P42/mnm TiO2(110) on P42/nmc HfO2(100) | r2SCAN+rVV10 | work of separation 1.39 J/m² | shortest distance across 1.73 Å | interface dipole 1.43 eV
antifluorite Li2O (111) grown on tetragonal BaCu2O2 (100) | r2SCAN+rVV10 with HSE06 band edges | valence offset (film less substrate) -1.38 eV | conduction offset (film less substrate) 2.70 eV
Fe2Co3 [I4/mmm], (110) surface | DFT-r2SCAN | work function 4.89 eV
fcc Pb (100) deposited on tetragonal Ag2BaGeS4 (001) | r2SCAN+rVV10 | shortest distance across 3.01 Å | interface dipole -0.401 eV
cubic Nb3Pt (100) contact to anti-PbCl2-type Cs2S (100) | r2SCAN+rVV10 with HSE06 band edges (remark: this method failed a lab check: a barrier's change between two metals on one substrate) | electron barrier 0.0614 eV | hole barrier 3.16 eV
cubic HfC (100) deposited on cubic TaC (100) | r2SCAN+rVV10 | work of separation 4.26 J/m² | shortest distance across 2.25 Å | contact potential 0.413 eV
Pa-3 ZnSe2(100) on P42/mnm NiF2(110) | r2SCAN+rVV10 | work of separation 0.660 J/m² | shortest distance across 2.21 Å | interface dipole -1.26 eV
rhombohedral NaInSe2 (10-14) deposited on fluorite ThO2 (110) | r2SCAN+rVV10 | work of separation 0.946 J/m² | shortest distance across 2.28 Å | interface dipole 1.83 eV
fcc Cu (100) deposited on tetragonal CaMoO4 (001) | r2SCAN+rVV10 (remark: this method failed a lab check: work of separation) | work of separation 0.792 J/m²
Bi2Se3/InSe bilayer | r2SCAN+rVV10 with HSE06 band edges | electron barrier from the lower sheet into the upper -1.35 eV
GaSe/BiI3 bilayer | r2SCAN+rVV10 | binding energy 9.98 meV/Å² | spacing 3.65 Å | interface dipole 0.00960 eV
Na(110) on Ta-ended TaN(10−12) (tungsten carbide structure) | r2SCAN+rVV10 | work of separation 1.40 J/m² | work of adhesion (at most twice the metal's surface energy) 0.526 J/m² | contact angle 0 degrees | spacing 2.42 Å